{"formula": "TbHo2TmN4", "sg": "#10", "xc": "DFT-r2SCAN", "remark": "4f levels left out", "E_above_hull [meV per atom]": 7, "crystal density [g/cm^3]": 10.36}
{"formula": "ZnScAlO4", "sg": "#74", "xc": "DFT-r2SCAN", "K/G": 1.99, "longitudinal wave velocity [km s⁻¹]": 8.20, "shear wave velocity [km s⁻¹]": 4.50, "average sound velocity [km s⁻¹]": 5.01, "characteristic Debye temperature Θ [K]": 679, "glass limit of κ_lat [W/(m K)]": 2.0}
{"formula": "HfCo7", "sg": "#123", "xc": "DFT-r2SCAN", "plasma frequency [eV]": 3.71, "RMS Fermi velocity [×10⁵ m/s]": 3.29, "resistivity–mean free path product (ρλ) [×10⁻¹⁶ Ω m²]": 14.3, "smallest intraband plasma frequency [eV]": 3.27, "plasma frequency along the direction where it is highest [eV]": 4.45, "ρ0λ along the best axis [×10⁻¹⁶ Ω m²]": 8.91}
{"formula": "CuZnPdF6", "sg": "#15", "xc": "r²SCAN+U", "shortest Cu–F distance [Å]": 1.94, "shortest Zn–F distance [Å]": 1.97, "shortest Pd–F distance [Å]": 2.15}